DFT results

As substituting for Si at the (101) twin boundary in MnP-type NiSi, most stable site, one solute atom per 1.01 nm² by r2SCAN => shortest As–Ni interatomic distance involving the solute 2.28 Å, shortest As–Si interatomic distance involving the solute 2.77 Å, Bader charge on the As solute atom -0.08 e, Voronoi atomic volume of segregated As 14.1 Å³
α-cristobalite SiO2(101) surface with 4.9 single silanols/nm², etch step (*O)3Hf(OH) + HF(g) + H2O(g) → (*O)3HfF + H2O(g) + H2O(g) (HF replacing OH, with H2O as the proton's relay; Hf in place of the reacting Si atom), simulation box with 1.63 nm² in-plane area by r2SCAN+rVV10 => computed E_gap (thin slab, incl. surface states, before reaction) 6.59 eV, computed thin-slab band gap including surface states after the reaction step and removal of any gaseous product 6.64 eV